ωB97M(2)//PBE0-D3(BJ) predicts that the gas-phase reaction FeCpH(CO)2 → FeCp(CO)2 + H (remark: not checked against measurements; far from the other functionals) has a bond dissociation enthalpy at 298 K of 321.4 kJ/mol.
ωB97M(2)//PBE0-D3(BJ) gives the gas-phase reaction AsCl2(SH) → AsCl2 + SH (remark: not checked against measurements) a bond dissociation enthalpy at 298 K of 246.4 kJ/mol.
CCSD(T)//PBE0-D3(BJ) predicts that the gas-phase reaction ZnCl(OSiH3) → Zn(OSiH3) + Cl has a bond dissociation enthalpy at 298 K of 436.3 kJ/mol.
ωB97M-V//PBE0-D3(BJ) in PySCF predicts that the gas-phase reaction AsH2(NEtMe) → AsH2 + NEtMe (remark: not checked against measurements) has a bond dissociation enthalpy at 298 K of 224.2 kJ/mol.
r2SCAN-D4//PBE0-D3(BJ) predicts that the gas-phase reaction GeF2Cl2 → GeF2Cl + Cl has a bond dissociation enthalpy at 298 K of 376.6 kJ/mol.
CCSD(T)//PBE0-D3(BJ) gives the gas-phase reaction ZrCl3(NH2) → ZrCl3 + NH2 (remark: not checked against measurements) a bond dissociation enthalpy at 298 K of 412.9 kJ/mol.
ωB97M-V//PBE0-D3(BJ) gives the gas-phase reaction In(NH2)2(NMe2) → In(NH2)2 + NMe2 (remark: not checked against measurements) a bond dissociation enthalpy at 298 K of 239.0 kJ/mol, a Gibbs energy of reaction at 298 K and 1 bar of 186 kJ/mol, a Gibbs energy of reaction at 500 K and 1 bar of 148 kJ/mol and a Gibbs energy of reaction at 700 K and 1 bar of 111 kJ/mol.
ωB97M-V//PBE0-D3(BJ) gives the gas-phase reaction BH3(NH3) → BH3 + NH3 (remark: this method missed its lab check) a bond dissociation enthalpy at 298 K of 117.4 kJ/mol, a Gibbs energy of reaction at 298 K and 1 bar of 75 kJ/mol, a Gibbs energy of reaction at 500 K and 1 bar of 46 kJ/mol and a Gibbs energy of reaction at 700 K and 1 bar of 17 kJ/mol.
ωB97M-V//PBE0-D3(BJ) predicts that the gas-phase reaction ZrF4(NH2Me) → ZrF4 + MeNH2 (remark: not checked against measurements) has a bond dissociation enthalpy at 298 K of 104.1 kJ/mol, a Gibbs energy of reaction at 298 K and 1 bar of 62 kJ/mol, a Gibbs energy of reaction at 500 K and 1 bar of 31 kJ/mol and a Gibbs energy of reaction at 700 K and 1 bar of 1 kJ/mol.
CCSD(T)//PBE0-D3(BJ) gives the gas-phase reaction Si(NH2)2(NMe2)2 → Si(NH2)2(NMe2) + NMe2 (remark: not checked against measurements) a bond dissociation enthalpy at 298 K of 418.9 kJ/mol.
CCSD(T)//PBE0-D3(BJ) gives the gas-phase reaction V(O)Et3 → V(O)Et2 + Et a bond dissociation enthalpy at 298 K of 204.5 kJ/mol.
PBE0-D3(BJ) gives the gas-phase reaction SnMe3(iPr) → SnMe3 + iPr a bond dissociation enthalpy at 298 K of 245.9 kJ/mol and a reaction entropy at 298 K and 1 bar of 186 J/(mol K).
ωB97M(2)//PBE0-D3(BJ) gives the gas-phase reaction Hf(OH) → Hf + OH (remark: not checked against measurements; spin-orbit coupling is treated only roughly) a bond dissociation enthalpy at 298 K of 536.6 kJ/mol.
CCSD(T)//PBE0-D3(BJ) gives the gas-phase reaction SeH(NCO) → SeH + NCO (remark: not checked against measurements) a bond dissociation enthalpy at 298 K of 239.3 kJ/mol.
CCSD(T)//PBE0-D3(BJ) gives the gas-phase reaction Rh(allyl)3 → Rh(allyl)2 + allyl (remark: not checked against measurements; the program warned about an electronic state) a bond dissociation enthalpy at 298 K of 229.8 kJ/mol.
ωB97M-V//PBE0-D3(BJ) predicts that the gas-phase reaction MoCl5(OSiMe3) → MoCl5 + OSiMe3 (remark: not checked against measurements; unsure, as CCSD(T) disagrees) has a bond dissociation enthalpy at 298 K of 220.9 kJ/mol, a Gibbs energy of reaction at 298 K and 1 bar of 166 kJ/mol, a Gibbs energy of reaction at 500 K and 1 bar of 126 kJ/mol and a Gibbs energy of reaction at 700 K and 1 bar of 86 kJ/mol.
ωB97M(2)//PBE0-D3(BJ) predicts that the gas-phase reaction Te(SiH3)2 → Te(SiH3) + SiH3 (remark: spin-orbit coupling is treated only roughly) has a bond dissociation enthalpy at 298 K of 269.1 kJ/mol.
r2SCAN-D4//PBE0-D3(BJ) predicts that the gas-phase reaction IrCp(C2Me2)(CO) → IrCp(C2Me2) + CO (C2Me2: 2-butyne) (remark: not checked against measurements) has a bond dissociation enthalpy at 298 K of 136.8 kJ/mol.
CCSD(T)//PBE0-D3(BJ) gives the gas-phase reaction BMe2(CF3) → BMe(CF3) + Me (remark: not checked against measurements) a bond dissociation enthalpy at 298 K of 448.9 kJ/mol.
ωB97M(2)//PBE0-D3(BJ) gives the gas-phase reaction Zr(OiPr)4 → Zr(OiPr)3 + OiPr (remark: not checked against measurements) a bond dissociation enthalpy at 298 K of 481.0 kJ/mol.
r2SCAN-D4//PBE0-D3(BJ) gives the gas-phase reaction Y(NiPr2)3 → Y(NiPr2)2 + NiPr2 (remark: not checked against measurements) a bond dissociation enthalpy at 298 K of 346.3 kJ/mol.
r2SCAN-D4//PBE0-D3(BJ) gives the gas-phase reaction TiCpEt3 → TiCpEt2 + Et a bond dissociation enthalpy at 298 K of 198.7 kJ/mol.
r2SCAN-D4//PBE0-D3(BJ) predicts that the gas-phase reaction Bi(OiPr)3 → Bi(OiPr)2 + OiPr (remark: not checked against measurements) has a bond dissociation enthalpy at 298 K of 264.2 kJ/mol.
CCSD(T)//PBE0-D3(BJ) predicts that the gas-phase reaction RuF2 → RuF + F (remark: not checked against measurements; spin-orbit coupling is treated only roughly) has a bond dissociation enthalpy at 298 K of 527.8 kJ/mol.